{"formula": "CaSiTeO₆", "sg": "P3̄1c, trigonal", "xc": "DFT (r2SCAN)", "gap slope with pressure [meV/GPa]": 42.2, "calculated gap slope with log volume [eV]": -4.92, "calculated least direct gap slope with log volume [eV]": -5.19, "hydrostatic bulk modulus [GPa]": 117}